Calculated properties

formula & space group & theory & r2SCAN mean spin splitting at EF [meV] \\
\hline
orthorhombic Y₄Au₃Ge & #25 & r²SCAN with spin-orbit coupling & 71 \\
Y4NiAu3 & Amm2 & r²SCAN with spin-orbit coupling & 56 \\